r²SCAN gives interfacial In in the Ru(0001)/β-Si3N4(0001) coincidence-lattice supercell (optimal segregation site, A = 1.58 nm² per solute, coincidence lattice of 25:3 surface meshes, azimuthal rotation 30°, Si3N4 strained by 2.6% and 2.6%) (remark: an idealized interface, with no sites tried inside the Si3N4) a shortest In-Ru distance from the solute of 2.69 Å, a shortest In-N distance from the solute of 2.72 Å, a shortest In-Si distance from the solute of 3.38 Å, a Bader charge of the In solute of 0.75 e, a Hirshfeld magnetic moment of the In solute of 0.00 μB and a Voronoi volume of the In solute of 16.2 Å³.